According to r²SCAN with semicore states, an O atom (bonded to 1 In and 2 Ga at 1.82 to 2.10 Å) in amorphous In-Ga-Zn oxide (In:Ga:Zn = 10:1:1) (defect-free, quenched sample 6) (remark: such values missed their lab check; a learned potential made the glass) has a quadrupole coupling C_Q of ¹⁷O of 6.54 MHz.
According to HSE06 on r²SCAN geometries, an O atom (bonded to 2 In and 2 Zn; 2.32 Å from the defect) at interstitial H (charge -1; as a hydroxyl; nearest metals Zn at 2.3 Å, Zn at 2.3 Å, Zn at 2.6 Å, In at 2.6 Å and In at 2.6 Å) in amorphous In-Zn oxide (In:Zn = 1:5) (remark: such values missed their lab check; a learned potential made the glass; metals trap two of the electrons, and in HSE06 such forms are almost never as stable as charge +1) has a quadrupole coupling C_Q of ¹⁷O of 2.34 MHz.
At the hybrid DFT (HSE06) level, Co_Ge in diamond-cubic germanium in Fd-3m, #227 (at the measured lattice, charge 0, spin 1/2, about C3v symmetry, nucleus: Ge with 4 Ge at 2.44 to 2.46 Å, 3.99 Å from the atom with the most spin, mean of 3 alike) (remark: may be spin-contaminated; the isotropic part lacks core polarization) shows an isotropic ⁷³Ge hyperfine coupling a of -8.75 MHz and an axial ⁷³Ge hyperfine coupling b (A∥ = a + 2b) of 0.30 MHz.
At the RPBE level, a single Ir adatom on W(110)-(2×1)-O with 0.5 ML of O in threefold hollow sites (including reactions with the surface) (remark: the same calculation in r2SCAN+rVV10 missed its lab check; it reacts with the surface, and a lower structure may well be missing) shows a binding energy against the free atom (positive if bound) of 6.03 eV.
At the HSE06 on r²SCAN geometries level, I-doped cubic ZnS (F-43m) with 6.25% of the S sites substituted (1.6×10²¹ cm⁻³) (periodic dopants in charge state q = 0, undoped lattice parameters from r2SCAN, w/o SOC) (remark: not checked against measurements) shows a number of free electrons per dopant of 1 and a calculated band gap of the undoped host of 3.355 eV.
According to DFT (PBEsol), the band of the Si-O stretch of OH bonded to Si (mixed with the motion of the slab's own bonds; bend of OH bonded to Si; the higher in wavenumber of 2 such; 5 modes per cell) at the reacting site before the step Sn-O-H* + HfCl4 → Sn-O-HfCl3* + HCl (earlier: SnCl4 binds at O-H and loses Cl as HCl, then H2O replaces the grafted group's Cl with OH, releasing HCl (three times)) on SiO2(101) (α-cristobalite, 4.9 single silanols/nm²) (cell covering 1.6 square nanometres) (remark: not checked against measurements) has an infrared intensity (per cell, field normal to the surface) of 190 km/mol.
According to RPBE on rescaled rev-vdW-DF2 geometries, atomic fluorine occupying a subsurface interstice of cobalt/silicon-terminated CoSi(100) (1.3 F/nm², most stable site at depth ≤ 2.15 Å) (remark: the same calculation in rev-vdW-DF2 missed its lab check on pure metals) has an energy relative to F on the surface of 5.28 eV.
According to rev-vdW-DF2, Co/Si-terminated CoSi2(110) with adsorbed SiH3N(CH3)2 (remark: this method missed its lab check on binding energies; an adsorbed state has a lower form, perhaps behind a barrier) has a harmonic free energy of adsorption at 10 Pa (200 °C) of 0.47 eV, a harmonic free energy of adsorption at 10 Pa (300 °C) of 0.75 eV and a harmonic free energy of adsorption at 10 Pa (400 °C) of 1.02 eV.
According to PBEsol ΔSCF on r²SCAN geometries, Os on Cd's site in zinc-blende CdTe in F-43m (charge +2, atom: Te with 1 Os at 2.55 Å and 3 Cd at 2.99 Å, 2.6 Å from the defect) (remark: such values missed their lab check, which had only other elements; less sure, as charge may have moved towards the hole) has a core-level Te 3d binding-energy shift (relative to the perfect crystal) of 0.86 eV.
According to TASK, an Al vacancy near the pseudomorphic Al0.25Ga0.75N/GaN(0001) interface (6.1 Å into the Al0.25Ga0.75N from interface 2, the N-face (000-1) of GaN against Al0.25Ga0.75N, site bonded to 4 N) (remark: one site in one model; one charge is only metastable; the defect moves or rebonds away from this site; the same calculation in HSE06 missed its lab check) has a transition level above valence band of GaN (+4/+3) of -0.58 eV.
At the HSE06 (relaxed in HSE06) level, F on O's site in amorphous Ga2O3 (at an O site originally bonded to Ga at 1.83 Å, Ga at 1.90 Å, Ga at 1.93 Å) (remark: a learned potential made the glass; not checked against measurements; one site in one model) shows a Fermi level, counted upwards from the conduction band minimum, at which the ion takes two electrons and parts into a neutral O vacancy and a distant ion (charge +1) of -0.24 eV.
According to rev-vdW-DF2, Ru(CO)4 adsorbed on Ru(0001) precovered with 7.9 NH per nm² (1.02 nm² cell) (remark: a ligand is bound by another atom than usual; the layer rearranges into a higher form than its reference, and a lower one may exist) has a shortest bond from adsorbate Ru to surface Ru of 2.71 Å, a shortest bond from adsorbate C to surface Ru of 2.04 Å, a shortest bond from adsorbate O to surface Ru of 2.21 Å, a longest Ru-C bond length within the adsorbate of 1.96 Å, a longest C-O bond length within the adsorbate of 1.26 Å and a Ru-O bond length within the adsorbate of 2.24 Å.